Calculated properties

Formula & Space group & Case & Method & Remark & Result \\
\hline
Al3BN2P2 & P3m1 & - & HSE06 & without LO-TO splitting & maximum zone-center phonon frequency (no LO-TO splitting) 905 1/cm \\
TiMn$_{2}$CdO$_{6}$ & No. 146 & - & OFR2 & doubtful & hole eff. mass (directional harmonic avg.) 1.501 m_0 \\
Pt$_{5}$W & No. 155 & - & HSE06 & doubtful: it includes the strain energy of another functional's geometry & E$_{f}$ -0.2 eV/atom \\
1T-niobium diselenide & No. 164 & - & GFN1-xTB (tight binding) & - & N(E) within ~0.2 eV of E$_{F}$ 1.213 states/eV per atom; mean Fermi velocity ⟨v$_{F}$⟩ 2.046 10⁵ m/s \\
stannite-type HgCu$_{2}$GeTe$_{4}$ & - & - & HSE06 & - & E$_{f}$ -0.2 eV/atom \\
scandium tantalate & No. 13 & on the lattice of ScBiO4 & LDA & - & calculated band gap 3.5 eV \\
LiVTe2 & P63/mmc & - & PBEsol & - & hole eff. mass (directional harmonic avg.) 1.543 m_0; arithmetic mean of the Voigt and Reuss shear moduli 35.09 GPa; aggregate Young's modulus Y (VRH) 86.43 GPa; C$_{11}$ 112.3 GPa; C$_{12}$ 30.89 GPa \\
CdZn3S2Se2 & Amm2 & - & PBEsol & - & bulk elastic modulus 66 GPa \\